1. clean Ru(0001), reaction HfCp(NMe2)3 → C11H22HfN3* + H* (by C-H scission; HfCp(NMe2)3 = (cyclopentadienyl)tris(dimethylamido)hafnium) at a full inhibitor layer of butanal (bound by butanal → C4H7O* + ½ H2; 3.8 per nm²), 1.57 nm² cell, gas at 10 Pa: transition-state theory on optB88-vdW//r2SCAN+rVV10 (remark: not checked against measurements; a product has no bond to the surface, and might desorb; an unconfirmed saddle; assumes that the H is carried off; with estimated vibrations) common logarithm of the net per-site reaction rate in s⁻¹ at 150 °C, competition from other reactions ignored -7.7, common logarithm of the net per-site reaction rate in s⁻¹ at 250 °C, competition from other reactions ignored -7.6, common logarithm of the net per-site reaction rate in s⁻¹ at 350 °C, competition from other reactions ignored -7.4
2. wurtzite aluminum nitride (P6₃mc, hexagonal), B_Al, neutral, averaged over directions: r2SCAN + T-matrix and Boltzmann transport (remark: this method missed its lab check) phonon thermal conductivity at room temperature and a defect density of 1 × 10¹⁷ cm⁻³ 344 W/mK, phononic thermal conductivity at room temperature with 1 × 10¹⁸ defects per cubic centimeter 343 W/mK, lattice heat conductivity for 1 × 10¹⁹ defects per cubic centimeter at room temperature 331 W/mK, lattice thermal conductivity κL (300 K, 1e20 defects/cm³) 260 W/mK, phononic thermal conductivity at room temperature with 1 × 10²¹ defects per cubic centimetre 135 W/mK
3. the gas-phase reaction Al(OiPr)3 → AlH(OiPr)2 + Me2CO: CCSD(T)//PBE0-D3(BJ) (remark: not checked against measurements) enthalpy of reaction at 298 K 179.7 kJ mol⁻¹
4. gaseous GeMe3(NC4H8), name: trimethyl(pyrrolidino)germane: binary-encounter-Bethe (BEB) theory on Hartree-Fock orbitals with an ωB97M-V threshold (remark: not checked against measurements) total electron-impact ionization cross section Q_ion(50 eV) 22.9 Å², total electron-impact ionization cross section Q_ion(70 eV) 24.3 Å², total electron-impact ionization cross section Q_ion(100 eV) 23.6 Å², total electron-impact ionization cross section Q_ion(200 eV) 18.5 Å², total electron-impact ionization cross section Q_ion(500 eV) 10.8 Å², total electron-impact ionization cross section Q_ion(1000 eV) 6.50 Å²
5. complex of two neighboring same-plane S vacancies in a suspended monolayer of puckered SnS: r2SCAN+rVV10 (remark: a further charge may be stable) favoured charge state q for EF in the middle of the gap 0.00 e
6. gas-phase dissociation Me2NNH2⁺ → CH3NNH2 + CH3⁺, parent molecule: 1,1-dimethylhydrazine: ωB97M-V//ωB97X-D3(BJ) (remark: not checked against measurements) dissociation energy D_0 5.24 eV
7. single Fe atom on free-standing ML 1T-PtS₂ with a top-bottom S vacancy pair at the shortest possible separation: rev-vdW-DF2 on r2SCAN+rVV10 geometries (remark: the same calculation in r2SCAN+rVV10 missed its lab check; the empty opening is metastable; a lower state that displaces an atom of the sheet isn't counted) E_bind at the most favourable binding site, free-atom reference, positive when bound 4.20 eV, ΔE at the most stable site, relative to an adatom on the defect-free sheet -1.90 eV
8. amorphous indium gallium zinc oxide with an atomic ratio of In:Ga:Zn = 2:1:1, O atom (neighbours Zn at 1.96 Å (which has 5 O), Zn at 1.96 Å (4 O), In at 2.18 Å (6 O), In at 2.33 Å (5 O); 2.32 Å from the defect) at interstitial H (charge 0; as H on metal; nearest metals Zn at 1.7 Å, In at 2.1 Å, Zn at 2.6 Å, In at 2.8 Å and In at 3.0 Å): LAK on r2SCAN geometries (remark: a learned potential made the glass; the structure isn't a minimum in HSE06; this form is never the stable one in HSE06) one-third of the trace of the ¹⁷O hyperfine tensor -35.2 MHz, smallest-magnitude principal value of the ¹⁷O hyperfine tensor -10.3 MHz, intermediate-magnitude principal value of the ¹⁷O hyperfine tensor -10.4 MHz, principal value of A(¹⁷O) with the largest magnitude -84.8 MHz
9. β-silicon nitride, (O_N–P_Si) defect complex, charge +1, spin 1/2, on the N site with 3 Si at a mean 1.73 Å, about Cs symmetry, nucleus: Si with 4 N at 1.72 to 1.78 Å, 3.07 Å from the atom with the most spin, mean of 2 alike: HSE (remark: this charge is never the stable one; the isotropic part lacks core polarization) ²⁹Si A-tensor principal component of least magnitude -4.72 MHz, ²⁹Si A-tensor principal component of second-largest magnitude -5.21 MHz, ²⁹Si A-tensor eigenvalue of greatest magnitude -8.30 MHz
10. isolated neutral Al–Ba diatomic system, lowest electronic state found: scalar-relativistic r2SCAN highest occupied molecular orbital energy at a separation of 1.2 Å -3.22 eV, highest occupied molecular orbital energy at a separation of 1.3 Å -3.06 eV, highest occupied molecular orbital energy at a separation of 1.4 Å -3.06 eV, highest occupied molecular orbital energy at a separation of 1.5 Å -3.04 eV, highest occupied molecular orbital energy at a separation of 1.6 Å -3.01 eV, highest occupied molecular orbital energy at a separation of 1.8 Å -2.86 eV
11. single Co atom on freestanding pristine graphene, where it lands, in a periodic sheet of 72 atoms: r2SCAN+rVV10 work function on the adatom side of the sheet 4.12 eV
12. attack of H₂F₃⁻ on Si(CH₃)₃-OSi(OH)₃ (a cluster representing a silylated oxide or low-κ dielectric film) that breaks the Si–O bond in water, 3 further explicit waters, etchant at 1 mol/L, direct path with no adduct: B3LYP-D4/C-PCM (remark: this method missed its lab check) ΔG(lower → upper point) at T = 25 °C using the barrier-determining pair from ωB97M-V 91.2 kJ mol⁻¹
13. amorphous indium gallium zinc oxide with an atomic ratio of In:Ga:Zn = 1:1:2, Zn atom (with a share of the trapped electrons; neighbours O at 1.94, 1.96 and 2.16 Å; nearest metal Zn at 2.53 Å; 2.77 Å from the defect) at interstitial H (charge -1; as a hydroxyl; nearest metals Ga at 2.5 Å, Zn at 2.8 Å, In at 2.9 Å, Ga at 3.0 Å and Zn at 3.3 Å): HSE06 ΔSCF on r2SCAN geometries (remark: not checked against measurements; a learned potential made the glass; metals trap two of the electrons, and in HSE06 such forms are almost never as stable as charge +1; includes a lasting rearrangement of the glass; without the cell's charged background, about 0.2 eV higher per unit of positive charge) Zn 2p XPS binding energy shift vs. the mean over Zn atoms in the defect-free film 0.19 eV
14. gaseous tris(tert-butyl)aluminium (Al(tBu)3), C atom (bonded to 3 H and C; one of 9 alike), isolated molecule: HSE06 ΔSCF on r2SCAN+rVV10 geometries (remark: its lab check passed, but lacked some of these elements) C 1s core-electron binding energy (CEBE) relative to vacuum after calibration to a single measured line 290.06 eV, XPS chemical shift of C 1s vs. C bonded to 4 H in CH₄(g) -0.78 eV
15. amorphous HfO₂ with 6.7×10¹⁴ OH/cm², full inhibitor layer of benzotriazole (bound by benzotriazole + OH* → C6H4N3* + H2O), 1.19 nm² cell, 4.2 molecules per nm²: r2SCAN+rVV10 (remark: this method missed its lab check on layers' densities and losses; one patch of a glass that a learned potential made) total reaction energy of the layer divided by its number of molecules -0.38 eV, ΔEr of re-attaching the weakest-held molecule -0.11 eV
16. interstitial H near the interface of monoclinic HfO2(001) on amorphous SiO2, 0.9 Å into the amorphous SiO2 from interface 1, bonded to 1 O at charge +1, bonded to 1 Si at charge -1: HSE (remark: one site in one model; a metastable level; the H stays a proton, with its electrons on the stack's own atoms; this method missed its lab check) defect level (0/-1) measured from the valence band edge of monoclinic HfO₂ 2.77 eV, (0/-1) trap depth below the conduction band of monoclinic HfO₂ (EC − ET) 2.91 eV, Fermi level above the amorphous SiO₂ VBM at which charge states 0 and -1 have equal formation energy 3.31 eV, thermodynamic transition level (0/-1), energy below the conduction band minimum of amorphous SiO₂ 4.16 eV
17. tetragonal (P42/nmc) Hf₀.₅Zr₀.₅O₂:Ga,F with Ga at a cation-site fraction of 6.25% and F at an anion-site fraction of 3.12%, stress-free, one quasi-random Hf15Zr15Ga2O62F2 cell: r2SCAN+rVV10 (remark: the tetragonal cell is distorted, and is tetragonal only on average) crystallographic density 8.114 g/cm^3
18. amorphous Al₂O₃ with 7.2×10¹⁴ OH/cm², reaction O-[C3H9Si]* + Mo(NMe2)4 → O-Mo(NMe2)3* + [C3H9Si]NMe2 (Mo(NMe2)4 = tetrakis(dimethylamido)molybdenum) at a full inhibitor layer of (dimethylamino)trimethylsilane (bound by SiMe3(NMe2) + H* → SiC3H9* + C2H7N; 2.7 per nm²), 1.11 nm² cell: r2SCAN+rVV10 (remark: one patch of a glass that a learned potential made; the slab has a lower form) Bader charge on the reacting O atom in the transition state -1.65 e, Bader charge on the reacting Si atom in the transition state 2.99 e, Bader charge on the reacting Mo atom in the transition state 1.90 e, Bader charge on the reacting N atom in the transition state -1.20 e
19. amorphous indium-gallium oxide (1:5 In:Ga), Ga atom (neighbours O at 1.81, 1.86 and 1.87 Å; nearest metal Ga at 2.69 Å; 1.21 Å from the defect) at an O vacancy (charge +1; the missing O was bonded to 3 Ga; nearest metals Ga at 1.2 Å, Ga at 1.8 Å, Ga at 3.3 Å, Ga at 3.6 Å and Ga at 3.6 Å): HSE06 on r2SCAN geometries (remark: a learned potential made the glass; this form is never the stable one in HSE06) s-orbital spin population in the atom's PAW sphere 0.062 electrons, np↑ − np↓ within the atomic PAW sphere 0.061 electrons, net spin of d character in the atom's projector augmented-wave sphere 0.018 electrons
20. β-gallia (C2/m, monoclinic), Nᵢ, net spin 0 μB at charge +3 and 1 μB at charge +2, in a metastable form at charge +3: r²SCAN (remark: the same atoms are lower as another defect) mass-weighted atomic displacement between the relaxed +3 and +2 charge states 2.97 amu^½ Å, maximum displacement of any atom between the q = +3 and q = +2 geometries 0.20 Å
21. OH-covered amorphous InGaZnO₄ (6.9 nm⁻²), etch step HF(g) → F (on 1 In) + H (on 1 O) (HF splitting its H-F bond, starting over Zn and O), 1.16 nm² cell: rev-vdW-DF2//r2SCAN+rVV10 (remark: not checked against measurements; one patch of a glass that a learned potential made; the surface is metastable, as it has a lower form) energy barrier from the adsorbed state 0.22 eV, apparent activation barrier relative to the separated reactants -0.55 eV, barrier height for the reverse reaction 0.18 eV
22. low-density a-SiO₂, one triplet O2 molecule, at one cell's bottleneck, in a ring of 9 Si and 9 O atoms, centred 2.63 Å from the nearest atom of the undisturbed glass, closest contact O to O 2.74 Å: PBE0-D3(BJ) on r2SCAN+rVV10 geometries (remark: not checked against measurements; the glass is a bond-switching model; the search can miss sites where the gas takes an electron or reacts) Ea for permeation (highest transition state on the easiest route through the glass vs. the free gas) -0.05 eV, activation energy for diffusion, from the most stable site to the top of the easiest path through the glass 0.15 eV
23. gaseous NH2F⁺, doublet, cation of: fluoroamine: ωB97X-D3(BJ) harmonic frequency 1 of 6 (lowest to highest) 530 cm-1, harmonic frequency 2 of 6 (lowest to highest) 1268 cm-1, harmonic frequency 3 of 6 (lowest to highest) 1364 cm-1, harmonic frequency 4 of 6 (lowest to highest) 1595 cm-1, harmonic frequency 5 of 6 (lowest to highest) 3342 cm-1, harmonic frequency 6 of 6 (lowest to highest) 3510 cm-1
24. pentatitanium trisilicide (P6₃/mcm, hexagonal), Ta_Ti, the lowest of the inequivalent sites: r²SCAN (remark: not checked against measurements) solution energy of Ta relative to bulk Ta and bulk Ti 0.30 eV
25. initially unmodified, bare monoclinic ZrO₂(1̄11) in which 5.3 O per square nanometre have each given way to 2 Cl, 1.33 nm² cell: r2SCAN+rVV10 (remark: a rebuilt layer, which a real surface needn't reach) pre-modification mean Bader charge of surface Zr that becomes bonded to 1 added Cl 2.66 e, average Bader charge on surface Zr atoms with 1 added Cl, after surface modification 2.64 e, ⟨d(Zr–O)⟩ of the intact back bonds before modification for surface Zr bonded to 1 of the added Cl atoms 2.150 Å, dbb(Zr–O), mean over intact back bonds, after modification, surface Zr bonded to 1 added Cl 2.139 Å
26. the gas-phase dissociation GeCl2(OEt) → GeCl(OEt) + Cl: PBE0-D3(BJ)//ωB97X-D3(BJ) (remark: not checked against measurements) bond strength (BDE, 0 K) 1.95 eV
27. clean Mo(110), C atom (in C8H24N4Ta; bonded to 3 H and N; one of 8 alike) of the adsorbed product of the step Ta(NMe2)5 → Ta(NMe2)4* + NMe2*, coverage 0.89 per nm²: r2SCAN on r2SCAN+rVV10 geometries (remark: the product may have lower forms) ground-state Bader charge of C 0.32 e, initial-state ΔBE(C 1s) range across like atoms (max − min) 0.34 eV
28. clean Si(100)-p(2×2) with buckled dimers, Ta atom (bonded to 5 F, and to Si of the surface) of intact adsorbed TaF5, coverage 0.85 per nm²: r2SCAN+rVV10 (remark: partly dissociated, with a bond stretched by over 18%) shortest Ta–F bond 1.83 Å, maximum Ta–F bond length 2.33 Å, interatomic distance of the Ta-Si bond (adsorbate to substrate) 2.70 Å, vertical position with respect to the top non-H surface atom prior to adsorption 2.4 Å
29. Ga-doped tetragonal (P42/nmc) Hf₀.₅Zr₀.₅O₂ with Ga on 6.25% of cation sites and compensating vacancies on 1.56% of O sites, clamped to the polar phase's (111) plane at -2% biaxial strain, in its own lowest orientation, one quasi-random Hf15Zr15Ga2O63 cell: r²SCAN (remark: the same calculation in r2SCAN+rVV10 missed its lab check; the monoclinic phase is strongly distorted; the tetragonal cell is distorted, and is tetragonal only on average) ΔE relative to the m-phase film -8.1 meV per formula unit
30. AlH₂Cl* → AlHCl* + H* on Cu(111): rev-vdW-DF2 length of the breaking Al-H bond in the transition state 1.91 Å, ν_imag of the transition state (magnitude, slab frozen) 123 cm-1, q_Bader(ads) at the TS 0.23 e, zero-point energy correction to the forward activation energy -0.05 eV
31. amorphous In-Ga-Zn oxide (In:Ga:Zn = 10:1:1), O atom (bonded to 4 In at 2.08 to 2.40 Å), defect-free, quenched sample 4: HSE06 on r2SCAN geometries (remark: such values missed their lab check; a learned potential made the glass) ¹⁷O QCC (C_Q) 1.46 MHz
32. SiHF₃* → SiF₃* + H* on Rh(211): harmonic transition-state theory on RPBE//rev-vdW-DF2 (remark: the path may rise further; it probably has a faster way to split; only an estimate, as no saddle converged; the reactant is unbound in this method, so this means little) log₁₀ of the forward rate constant kf (s⁻¹) at 200 °C 12.6, log₁₀ of the forward rate constant kf (s⁻¹) at 300 °C 12.5, log₁₀ of the forward rate constant kf (s⁻¹) at 400 °C 12.5